First-principles data

HISS run on interstitial Si near the interface of SiO2 on Si3N4, 2.4 Å into the amorphous Si3N4 from interface 1, bonded to 2 N + 1 O + 1 Si at charge +2, bonded to 2 N + 1 Si at charge -2 (remark: one site in one model; shallow levels aren't counted; includes a wider rearrangement of the stack; the defect moves or rebonds away from this site; its depth differs with its charge) finished: stable defect charge at EF − EV = 0, with EV that of a-Si3N4 = 2 e, defect charge state with the Fermi level at the conduction band edge of amorphous Si3N4 = -2 e